Simulation summary

r2SCAN gives cesium-I(100) (Cs termination above Cs) a Δz of surface Cs (positive away from the slab center) of -0.13 Å.
r2SCAN+rVV10 predicts that the dilute limit of Sb doping in zinc-blende mercury telluride has an E_sol at the solubility limit of 0.59 eV.
r2SCAN predicts that P on Si's site next to P on Si's site in diamond cubic Si (Fd-3m) has a trap level Et − Ev (+2/+1) of 0.12 eV and a trap level Et − Ev (+1/0) of 0.44 eV.
r2SCAN+rVV10 with HSE06 band edges predicts that In vacancy in In2Te2Se (Cc) (site 4a at 0 0.09 0) has a trap level Et − Ev (+1/−1) of 0.46 eV, a trap depth Ec − Et (+1/−1) of 1.22 eV, a trap level Et − Ev (−1/−3) of 1.38 eV and a trap depth Ec − Et (−1/−3) of 0.30 eV.